Formula; Theory; Remark; Result
P4/mmm TiAl(101) on P21 HfZrO4(10-2) [ferroelectric hafnia (210)]; r2SCAN+rVV10 with HSE06 band edges; this method failed a lab check: a barrier's change between two metals on one substrate; "n-type SBH 1.24 eV; p-type SBH 4.48 eV"
Au on Ga2AsSb(110); r2SCAN with HSE06 band edges; "this method failed a lab check: a barrier's change between two contacts on one III–V crystal; this method failed a lab check: a barrier's change between two nitrides or other such compounds on Si or Ge"; "n-type SBH 0.26 eV; p-type SBH 0.15 eV"
Nb(110) on BeAl2O4(100) (olivine structure); r2SCAN+rVV10 with HSE06 band edges; -; n-type SBH 4.28 eV
La4Rh3 on AlGaAs2(001); r2SCAN with HSE06 band edges; this method failed its lab check; "n-type SBH 0.56 eV; p-type SBH 1.18 eV"
Sn(100) on C(110) (diamond structure); r2SCAN+rVV10 with HSE06 band edges; -; n-type SBH 4.05 eV
a-B0.7La0.3O1.5–4H-SiC interface; r2SCAN with hybrid band edges; "a learned potential made the glass; this method failed a lab check: barrier for electrons"; conduction band offset (CBO, B0.7La0.3O1.5 relative to 4H-SiC) 2.195 eV
tetragonal NbAs(101) deposited on SiC(110) [F-43m]; r2SCAN+rVV10 with HSE06 band edges; this method failed a lab check: a barrier's change between two metals on one substrate; "n-type SBH 0.53 eV; p-type SBH 1.69 eV"
cubic LaTe(100) deposited on cubic ZrO2(111); r2SCAN+rVV10 with HSE06 band edges; this method failed a lab check: a barrier's change between two metals on one substrate; "n-type SBH 0.32 eV; p-type SBH 4.67 eV"
CoIn2 on 4H-SiC(000-1); r2SCAN with HSE06 band edges; this method failed its lab check; "n-type SBH 2.06 eV; p-type SBH 1.07 eV"
cubic AuZn(110) deposited on monoclinic Ga2O3(100); r2SCAN+rVV10 with HSE06 band edges; this method failed a lab check: a barrier's change between two metals on one substrate; "n-type SBH 0.42 eV; p-type SBH 3.75 eV"
Pm-3m CuAu3(100) on Pnma LaYO3(100); r2SCAN+rVV10 with HSE06 band edges; this method failed a lab check: a barrier's change between two metals on one substrate; "n-type SBH 3.03 eV; p-type SBH 3.33 eV"
NiP on ZnO(0001); r2SCAN with HSE06 band edges; this method failed its lab check; "n-type SBH -0.29 eV; p-type SBH 2.79 eV"
Pm-3m SrHg(110) on Cmcm Ca3VN3(001); r2SCAN+rVV10 with HSE06 band edges; this method failed a lab check: a barrier's change between two metals on one substrate; "n-type SBH 0.65 eV; p-type SBH 1.26 eV"
NaCl-type HoAs(100) deposited on cubic InP(100); r2SCAN+rVV10 with HSE06 band edges; "this method failed a lab check: a barrier's change between two metals on one substrate; 4f levels left out"; "n-type SBH 0.84 eV; p-type SBH 0.54 eV"
NbAu2 on 3C-SiC(110); r2SCAN with HSE06 band edges; this method failed its lab check; "n-type SBH 0.40 eV; p-type SBH 1.82 eV"
Y3Ge5 on GaAs(001); r2SCAN with HSE06 band edges; "this method failed a lab check: a barrier's change between two contacts on one III–V crystal; this method failed a lab check: a barrier's change between two nitrides or other such compounds on Si or Ge"; "n-type SBH 0.28 eV; p-type SBH 0.94 eV"